DFT results

* hydroxylated m-ZrO2(-111) slab with 4.5 bridge-bonded OH per nm² of surface, Cl atom (in Cl3Ti; bonded to Ti) of the adsorbed product of the step O-H* + TiCl4 → O-TiCl3* + HCl, coverage 0.75 per nm²: PBEsol ΔSCF on r²SCAN+rVV10 geometries (remark: not checked against measurements; the product may have lower forms) core-level Cl 2p3/2 binding-energy shift (relative to Cl bonded to Ti in gaseous TiCl4) -3.23 eV
* bare monoclinic HfO2(001), Cl atom (bonded to Si, and to 2 Hf of the surface; one of 2 alike) of intact adsorbed Si2Cl6, coverage 0.95 per nm²: HSE06 ΔSCF on r²SCAN+rVV10 geometries (remark: not checked against measurements; the surface is metastable, as it has a lower form; at best metastable, as a reacted form is lower) core-level Cl 2p3/2 binding-energy shift (relative to Cl bonded to Si in gaseous Si2Cl6) -1.73 eV
* amorphous Al2O3 with 7.2 OH per nm², Cl atom (bonded to Mo) of intact adsorbed MoCl5, coverage 0.90 per nm²: PBEsol ΔSCF on r²SCAN+rVV10 geometries (remark: not checked against measurements; one small patch, and a learned potential made the glass; the surface is metastable, as it has a lower form; less sure, as electrons probably drifted into a level that the hole pulls down) core-level Cl 2p3/2 binding-energy shift (relative to Cl bonded to H in gaseous HCl) -3.17 eV
* clean (100) surface of TiN, Cl atom (bonded to Si) of intact adsorbed SiH3Cl, coverage 0.86 per nm²: PBEsol ΔSCF on r²SCAN+rVV10 geometries (remark: not checked against measurements; at best metastable, as a reacted form is lower; the hole is probably overscreened in this small cell; a charge-transfer final state, so the main line may lie higher) core-level Cl 2p3/2 binding-energy shift (relative to Cl bonded to Si in gaseous SiH3Cl, after adding the adsorbate-free surface's work function) -4.17 eV